amorphous multicomponent oxide with In, Ga and Zn cations in a mole ratio of 5:1:6, O atom (neighbours Ga at 1.85 Å (which has 4 O), Zn at 1.97 Å (4 O), Zn at 2.10 Å (4 O), In at 2.24 Å (6 O); 3.59 Å from the defect) at an O vacancy (charge 0; the missing O was bonded to 2 In and 2 Zn; nearest metals In at 1.8 Å, In at 1.9 Å, Zn at 2.0 Å, Zn at 2.6 Å and Ga at 3.7 Å), 1 eV broadening, energy scale calibrated to ZnO's measured peak by r²SCAN with half a core hole (remark: not checked against measurements; a learned potential made the glass) → O K-edge absorption cross section at the 1st of 3 peaks 1.12 Mb, σ_peak (O K-edge, 2nd of 3 peaks) 1.29 Mb, O K-edge absorption cross section at the 3rd of 3 peaks 0.41 Mb
amorphous InGaO_x (In/Ga = 1/1), O atom (neighbours Ga at 1.84 Å (which has 4 O), Ga at 1.88 Å (3 O), In at 2.17 Å (6 O); 2.49 Å from the defect) at an O vacancy (charge 0; the missing O was bonded to 1 In and 2 Ga; nearest metals Ga at 1.5 Å, In at 1.6 Å, Ga at 2.6 Å, Ga at 3.3 Å and In at 3.4 Å), 1 eV broadening, energy scale calibrated to ZnO's measured peak by r²SCAN with a full core hole (remark: not checked against measurements; a learned potential made the glass) → O K-edge absorption cross section at the 1st of 2 peaks 0.88 Mb, σ_peak (O K-edge, 2nd of 2 peaks) 0.90 Mb
amorphous InZnO_x (In/Zn = 1/1), O atom (of a hydroxyl; neighbours Zn at 2.13 Å (which has 4 O), In at 2.24 Å (6 O), In at 2.40 Å (5 O); H at 0.990 Å; 0.99 Å from the defect) at interstitial H (charge +1; as a hydroxyl; nearest metals Zn at 2.2 Å, In at 2.6 Å, In at 2.7 Å, In at 2.7 Å and In at 2.9 Å), 1 eV broadening, energy scale calibrated to ZnO's measured peak by r²SCAN with half a core hole (remark: not checked against measurements; a learned potential made the glass) → O K-edge absorption cross section at the 1st of 2 peaks 0.90 Mb, σ_peak (O K-edge, 2nd of 2 peaks) 1.39 Mb
amorphous GaZnO_x (Ga/Zn = 5/1), O atom (neighbours Ga at 1.83 Å (which has 4 O), Ga at 1.89 Å (5 O), Ga at 1.98 Å (5 O)), defect-free, quenched sample 1, rearranged to a lower form, 1 eV broadening, energy scale calibrated to ZnO's measured peak by LAK with a full core hole on r²SCAN geometries (remark: not checked against measurements; a learned potential made the glass) → O K-edge absorption cross section at the 1st of 2 peaks 1.07 Mb, σ_peak (O K-edge, 2nd of 2 peaks) 0.82 Mb
amorphous InGaZnO4 quenched at 270 K/ps, O atom (neighbours Ga at 1.92 Å (which has 5 O), Zn at 1.94 Å (4 O), Zn at 2.08 Å (5 O), In at 2.36 Å (6 O)), defect-free, quenched sample 7, 1 eV broadening, energy scale calibrated to ZnO's measured peak by LAK with a full core hole on r²SCAN geometries (remark: not checked against measurements; a learned potential made the glass) → O K-edge absorption cross section at the 1st of 3 peaks 1.08 Mb, σ_peak (O K-edge, 2nd of 3 peaks) 0.67 Mb, O K-edge absorption cross section at the 3rd of 3 peaks 0.65 Mb
amorphous InGaO_x (In/Ga = 1/2), O atom (neighbours Ga at 1.88 Å (which has 4 O), Ga at 2.01 Å (5 O), In at 2.16 Å (5 O), In at 2.45 Å (5 O); 1.63 Å from the defect) at an O vacancy (charge +2; the missing O was bonded to 2 In and 1 Ga; nearest metals In at 2.1 Å, Ga at 2.2 Å, In at 2.5 Å, In at 2.9 Å and In at 3.1 Å), 1 eV broadening, energy scale calibrated to ZnO's measured peak by r²SCAN with a full core hole (remark: not checked against measurements; a learned potential made the glass; includes a lasting rearrangement of the glass) → X-ray absorption cross section at the single peak of the oxygen K edge 1.26 Mb
amorphous In-Ga-Zn oxide (In:Ga:Zn = 1:2:1), O atom (neighbours Ga at 1.82 Å (which has 4 O), In at 2.12 Å (6 O), In at 2.19 Å (5 O)), defect-free, quenched sample 8, 1 eV broadening, energy scale calibrated to ZnO's measured peak by r²SCAN with a full core hole (remark: not checked against measurements; a learned potential made the glass) → O K-edge absorption cross section at the 1st of 2 peaks 0.96 Mb, σ_peak (O K-edge, 2nd of 2 peaks) 0.94 Mb
amorphous multicomponent oxide with In, Ga and Zn cations in a mole ratio of 1:4:1, O atom (neighbours Ga at 1.84 Å (which has 4 O), Ga at 1.89 Å (4 O), Ga at 1.90 Å (4 O)), defect-free, quenched sample 8, 1 eV broadening, energy scale calibrated to ZnO's measured peak by LAK with a full core hole on r²SCAN geometries (remark: not checked against measurements; a learned potential made the glass) → O K-edge absorption cross section at the 1st of 2 peaks 1.36 Mb, σ_peak (O K-edge, 2nd of 2 peaks) 0.83 Mb
amorphous GaZnO_x (Ga/Zn = 1/1), O atom (neighbours Ga at 1.87 Å (which has 4 O), Zn at 1.99 Å (4 O), Zn at 2.04 Å (4 O), Zn at 2.08 Å (4 O)), defect-free, quenched sample 8, 1 eV broadening, energy scale calibrated to ZnO's measured peak by r²SCAN with a full core hole (remark: not checked against measurements; a learned potential made the glass) → O K-edge absorption cross section at the 1st of 2 peaks 1.34 Mb, σ_peak (O K-edge, 2nd of 2 peaks) 0.84 Mb
amorphous InZnO_x (In/Zn = 2/1), O atom (neighbours In at 2.17 Å (which has 5 O), In at 2.18 Å (6 O), In at 2.20 Å (6 O), In at 2.26 Å (6 O)), defect-free, quenched sample 4, 1 eV broadening, energy scale calibrated to ZnO's measured peak by r²SCAN with a full core hole (remark: not checked against measurements; a learned potential made the glass) → O K-edge absorption cross section at the 1st of 3 peaks 1.04 Mb, σ_peak (O K-edge, 2nd of 3 peaks) 0.77 Mb, O K-edge absorption cross section at the 3rd of 3 peaks 0.35 Mb
amorphous multicomponent oxide with In, Ga and Zn cations in a mole ratio of 1:1:2, O atom (neighbours Ga at 1.85 Å (which has 4 O), Ga at 1.87 Å (4 O), Zn at 1.90 Å (4 O)), defect-free, quenched sample 7, 1 eV broadening, energy scale calibrated to ZnO's measured peak by LAK with a full core hole on r²SCAN geometries (remark: not checked against measurements; a learned potential made the glass) → O K-edge absorption cross section at the 1st of 3 peaks 1.18 Mb, σ_peak (O K-edge, 2nd of 3 peaks) 0.49 Mb, O K-edge absorption cross section at the 3rd of 3 peaks 0.33 Mb
amorphous In-Ga-Zn oxide (In:Ga:Zn = 2:1:3), O atom (of a hydroxyl; neighbours Ga at 1.90 Å (which has 4 O), In at 2.61 Å (6 O); H at 0.984 Å; 0.98 Å from the defect) at interstitial H (charge +1; as a hydroxyl; nearest metals Ga at 2.4 Å, In at 2.6 Å, In at 2.7 Å, In at 2.8 Å and In at 3.1 Å), 1 eV broadening, energy scale calibrated to ZnO's measured peak by r²SCAN with a full core hole (remark: not checked against measurements; a learned potential made the glass) → O K-edge absorption cross section at the 1st of 3 peaks 1.03 Mb, σ_peak (O K-edge, 2nd of 3 peaks) 1.23 Mb, O K-edge absorption cross section at the 3rd of 3 peaks 0.37 Mb
amorphous multicomponent oxide with In, Ga and Zn cations in a mole ratio of 2:3:1, O atom (neighbours In at 2.08 Å (which has 6 O), In at 2.13 Å (5 O), In at 2.14 Å (6 O)), defect-free, quenched sample 1, 1 eV broadening, energy scale calibrated to ZnO's measured peak by LAK with a full core hole on r²SCAN geometries (remark: not checked against measurements; a learned potential made the glass) → O K-edge absorption cross section at the 1st of 2 peaks 0.90 Mb, σ_peak (O K-edge, 2nd of 2 peaks) 0.63 Mb
amorphous multicomponent oxide with In, Ga and Zn cations in a mole ratio of 1:3:6, O atom (neighbours Ga at 1.90 Å (which has 4 O), Zn at 2.02 Å (4 O), In at 2.10 Å (5 O), Zn at 2.41 Å (5 O); 2.47 Å from the defect) at an O vacancy (charge 0; the missing O was bonded to 1 In, 1 Ga and 2 Zn; nearest metals Zn at 1.6 Å, Zn at 1.7 Å, In at 2.2 Å, Ga at 2.4 Å and Zn at 2.8 Å), 1 eV broadening, energy scale calibrated to ZnO's measured peak by r²SCAN with half a core hole (remark: not checked against measurements; a learned potential made the glass) → O K-edge absorption cross section at the 1st of 2 peaks 0.94 Mb, σ_peak (O K-edge, 2nd of 2 peaks) 0.90 Mb
amorphous In-Ga oxide (In:Ga = 2:1), O atom (neighbours Ga at 2.00 Å (which has 5 O), In at 2.09 Å (5 O), In at 2.16 Å (6 O), In at 2.44 Å (7 O)), defect-free, quenched sample 2, 1 eV broadening, energy scale calibrated to ZnO's measured peak by r²SCAN with a full core hole (remark: not checked against measurements; a learned potential made the glass) → O K-edge absorption cross section at the 1st of 3 peaks 1.00 Mb, σ_peak (O K-edge, 2nd of 3 peaks) 0.80 Mb, O K-edge absorption cross section at the 3rd of 3 peaks 0.39 Mb
amorphous InZnO_x (In/Zn = 1/5), O atom (neighbours Zn at 1.94 Å (which has 3 O), Zn at 2.00 Å (4 O), Zn at 2.00 Å (4 O), Zn at 2.09 Å (4 O); 2.35 Å from the defect) at an O vacancy (charge +2; the missing O was bonded to 4 Zn; nearest metals Zn at 2.0 Å, Zn at 2.4 Å, Zn at 2.4 Å, Zn at 2.5 Å and Zn at 3.2 Å), 1 eV broadening, energy scale calibrated to ZnO's measured peak by r²SCAN with a full core hole (remark: not checked against measurements; a learned potential made the glass; includes a lasting rearrangement of the glass) → O K-edge absorption cross section at the 1st of 3 peaks 0.99 Mb, σ_peak (O K-edge, 2nd of 3 peaks) 0.83 Mb, O K-edge absorption cross section at the 3rd of 3 peaks 0.45 Mb
amorphous In-Ga oxide (In:Ga = 1:5), O atom (neighbours Ga at 1.84 Å (which has 4 O), In at 2.13 Å (5 O), In at 2.18 Å (6 O); 2.51 Å from the defect) at an O vacancy (charge 0; the missing O was bonded to 1 In and 2 Ga; nearest metals Ga at 1.5 Å, Ga at 1.7 Å, In at 2.2 Å, Ga at 3.5 Å and Ga at 3.6 Å), 1 eV broadening, energy scale calibrated to ZnO's measured peak by LAK with a full core hole on r²SCAN geometries (remark: not checked against measurements; a learned potential made the glass) → O K-edge absorption cross section at the 1st of 3 peaks 1.28 Mb, σ_peak (O K-edge, 2nd of 3 peaks) 0.76 Mb, O K-edge absorption cross section at the 3rd of 3 peaks 0.67 Mb
amorphous In-Zn oxide (In:Zn = 5:1), O atom (neighbours Zn at 2.01 Å (which has 4 O), In at 2.09 Å (6 O), In at 2.13 Å (6 O), In at 2.35 Å (6 O)), defect-free, quenched sample 1, 1 eV broadening, energy scale calibrated to ZnO's measured peak by LAK with a full core hole on r²SCAN geometries (remark: not checked against measurements; a learned potential made the glass) → O K-edge absorption cross section at the 1st of 2 peaks 0.96 Mb, σ_peak (O K-edge, 2nd of 2 peaks) 0.86 Mb
amorphous multicomponent oxide with In, Ga and Zn cations in a mole ratio of 10:1:1, O atom (neighbours Ga at 1.81 Å (which has 4 O), Zn at 1.88 Å (4 O), In at 2.15 Å (5 O); 3.6 Å from the defect) at an O vacancy (charge 0; the missing O was bonded to 2 In and 1 Ga; nearest metals In at 1.7 Å, Ga at 1.8 Å, In at 2.6 Å, Zn at 3.7 Å and Ga at 3.8 Å), 1 eV broadening, energy scale calibrated to ZnO's measured peak by r²SCAN with a full core hole (remark: not checked against measurements; a learned potential made the glass) → O K-edge absorption cross section at the 1st of 3 peaks 1.16 Mb, σ_peak (O K-edge, 2nd of 3 peaks) 0.73 Mb, O K-edge absorption cross section at the 3rd of 3 peaks 0.47 Mb
amorphous InZnO_x (In/Zn = 1/2), O atom (neighbours Zn at 2.05 Å (which has 4 O), Zn at 2.07 Å (4 O), Zn at 2.07 Å (5 O), In at 2.16 Å (5 O)), defect-free, quenched sample 6, 1 eV broadening, energy scale calibrated to ZnO's measured peak by r²SCAN with half a core hole (remark: not checked against measurements; a learned potential made the glass) → O K-edge absorption cross section at the 1st of 4 peaks 0.98 Mb, σ_peak (O K-edge, 2nd of 4 peaks) 1.13 Mb, O K-edge absorption cross section at the 3rd of 4 peaks 0.61 Mb, absolute height of the 4th of 4 oxygen K-edge XAS peaks 0.52 Mb
amorphous InGaO_x (In/Ga = 3/1), O atom (neighbours In at 2.05 Å (which has 4 O), In at 2.14 Å (6 O), In at 2.22 Å (6 O), In at 2.51 Å (6 O)), defect-free, quenched sample 7, 1 eV broadening, energy scale calibrated to ZnO's measured peak by LAK with a full core hole on r²SCAN geometries (remark: not checked against measurements; a learned potential made the glass) → O K-edge absorption cross section at the 1st of 3 peaks 1.00 Mb, σ_peak (O K-edge, 2nd of 3 peaks) 0.82 Mb, O K-edge absorption cross section at the 3rd of 3 peaks 0.48 Mb
amorphous multicomponent oxide with In, Ga and Zn cations in a mole ratio of 3:2:1, O atom (neighbours Ga at 1.92 Å (which has 4 O), Ga at 1.96 Å (4 O), Ga at 1.97 Å (4 O), In at 2.45 Å (6 O); 2.22 Å from the defect) at an O vacancy (charge +2; the missing O was bonded to 1 In and 2 Ga; nearest metals Ga at 1.9 Å, Ga at 2.1 Å, In at 2.1 Å, In at 3.3 Å and Ga at 3.5 Å), 1 eV broadening, energy scale calibrated to ZnO's measured peak by r²SCAN with a full core hole (remark: not checked against measurements; a learned potential made the glass; includes a lasting rearrangement of the glass) → O K-edge absorption cross section at the 1st of 4 peaks 1.67 Mb, σ_peak (O K-edge, 2nd of 4 peaks) 0.83 Mb, O K-edge absorption cross section at the 3rd of 4 peaks 0.47 Mb, absolute height of the 4th of 4 oxygen K-edge XAS peaks 0.42 Mb
amorphous In-Ga-Zn oxide (In:Ga:Zn = 4:1:1), O atom (neighbours Ga at 1.92 Å (which has 4 O), In at 2.13 Å (6 O), In at 2.30 Å (6 O), In at 2.34 Å (6 O)), defect-free, quenched sample 6, 1 eV broadening, energy scale calibrated to ZnO's measured peak by r²SCAN with a full core hole (remark: not checked against measurements; a learned potential made the glass) → O K-edge absorption cross section at the 1st of 2 peaks 1.33 Mb, σ_peak (O K-edge, 2nd of 2 peaks) 0.88 Mb
amorphous In-Ga-Zn oxide (In:Ga:Zn = 2:2:1), O atom (neighbours Ga at 1.84 Å (which has 4 O), Ga at 1.88 Å (4 O), In at 2.14 Å (6 O)), defect-free, quenched sample 8, 1 eV broadening, energy scale calibrated to ZnO's measured peak by r²SCAN with a full core hole (remark: not checked against measurements; a learned potential made the glass) → X-ray absorption cross section at the single peak of the oxygen K edge 1.00 Mb
amorphous multicomponent oxide with In, Ga and Zn cations in a mole ratio of 3:1:1, O atom (neighbours Ga at 1.91 Å (which has 4 O), Zn at 2.05 Å (4 O), In at 2.27 Å (5 O), In at 2.32 Å (5 O); 2.73 Å from the defect) at an O vacancy (charge 0; the missing O was bonded to 3 In; nearest metals In at 1.7 Å, In at 1.9 Å, In at 2.0 Å, In at 3.6 Å and Zn at 3.7 Å), 1 eV broadening, energy scale calibrated to ZnO's measured peak by r²SCAN with a full core hole (remark: not checked against measurements; a learned potential made the glass) → O K-edge absorption cross section at the 1st of 2 peaks 1.17 Mb, σ_peak (O K-edge, 2nd of 2 peaks) 0.78 Mb
amorphous GaZnO_x (Ga/Zn = 2/1), O atom (neighbours Ga at 1.83 Å (which has 4 O), Zn at 1.96 Å (4 O), Zn at 2.00 Å (4 O)), defect-free, quenched sample 4, 1 eV broadening, energy scale calibrated to ZnO's measured peak by LAK with a full core hole on r²SCAN geometries (remark: not checked against measurements; a learned potential made the glass) → O K-edge absorption cross section at the 1st of 2 peaks 1.23 Mb, σ_peak (O K-edge, 2nd of 2 peaks) 0.79 Mb